DFT results

When inverse spinel Mg2O4Sn (Imma) is calculated with DFT-r2SCAN, the dNN(Mg–O) is 1.99 angstrom and the dNN(Sn–O) is 2.03 angstrom.
When MnO8Sr4Ta (Cmmm) is calculated with r2SCAN+U, the dNN(Mn–O) is 1.94 angstrom, the dNN(Ta–O) is 1.96 angstrom and the dNN(Sr–O) is 2.42 angstrom.